{"formula": "SiC", "sg": "F-43m, #216", "case": "Si-on-C substitution in the Si core of the 90° partial dislocation (Shockley type), Burgers vector 1/6⟨112⟩, line along ⟨110⟩, glide plane (111), core structure: glide set, with the double-period reconstruction, one defect per 12.3 Å of line", "xc": "r2SCAN", "remark": "this method missed its lab check in Si", "Eb to the dislocation (Eb > 0 attractive), EF − E_VBM = 0.52 eV [eV]": 2.78, "Eb to the dislocation (Eb > 0 attractive), EF − E_VBM = 1.72 eV [eV]": 2.34}